[HSE06+D3] AlGeSe (R-3m): energy of formation = -0.54 eV/atom
[r2SCAN+rVV10] CaInN (P4/nmm): density = 5.19 g/cm³, energy above competing phases = 5 meV/atom, cohesive energy = 3.95 eV/atom, states at Fermi level = 0.12 per eV per atom
[r2SCAN+rVV10] Ba2CaBr6 (P-62m): volume = 30.7 Å³/atom
[DFT (PBEsol)] NiSi (Pmmn): phonon-limited resistivity at 300 K = 9.6 μΩ cm; vs lab value: NiSi (Pnma): resistivity 14 μΩ cm